First-principles data

Crystal & Theory & Remark & Log10 of the desorption rate constant in s⁻¹ (200 °C) & Log10 of the desorption rate constant in s⁻¹ (300 °C) & Log10 of the desorption rate constant in s⁻¹ (400 °C) \\
\hline
ZnI2/Mo(110) adsorption system & detailed balance with unit sticking on optB88-vdW//rev-vdW-DF2 & the same calculation in rev-vdW-DF2 missed its lab check on binding energies; a bond is so stretched that an adsorbate may be little more than its pieces; some starts fell apart, so it may be short-lived & -22.4 & -15.7 & -11.1 \\
adsorbed SiHF3 on Ni–Si-terminated NiSi(010) (lattice constants ordered b < a < c) & detailed balance with unit sticking on rev-vdW-DF2 & this method missed its lab check on binding energies; some starts fell apart, so it may be short-lived & 12.0 & 12.7 & 13.1 \\
SiBr3CH3 on the Si/Ti-terminated C54 TiSi2(131) surface (a < b < c setting) & detailed balance with unit sticking on rev-vdW-DF2 & this method missed its lab check on binding energies & 4.9 & 6.9 & 8.3 \\
HI adsorbed on the Al-terminated Al3Ta(110) surface & detailed balance with unit sticking on rev-vdW-DF2 & this method missed its lab check on binding energies; some starts fell apart, so it may be short-lived & 11.5 & 11.9 & 12.2 \\